DFT results

We ran r2SCAN+rVV10 on Li2Ca2GaAlN4 (P21) and found that its atomic volume is 11.4 Å^3/atom.
We ran DFT-r2SCAN on scandium aluminum nitride (ScAl20N19) (P3m1, #156) and found that its mass per unit volume is 3.22 g/cm^3, its energy relative to competing phases is 57 meV atom⁻¹, its cohesive energy (E_coh) is 5.70 eV/atom and its total density of states (TDOS) at EF is 0.03 per eV per atom.
When Ag5Mn4Ga5CrTe15 (Cm, #8) (temperature: 300) is calculated with Boltzmann equation in r2SCAN (remark: without scattering by spins), the direction-averaged lattice contribution to the thermal conductivity at 300 K from Boltzmann transport theory at the r2SCAN level is 1.17 W/(m K), the r2SCAN BTE phonon thermal conductivity κph in the direction of poorest heat conduction at 300 K is 0.93 W/(m K) and the κL,max/κL,min at 300 K (r2SCAN, BTE) is 1.39.
We ran DFT-PBEsol on indium tungsten nitride (InWN2) (P-6m2, #187) and found that its modulus of rigidity is 101 GPa and its elastic modulus is 259 GPa.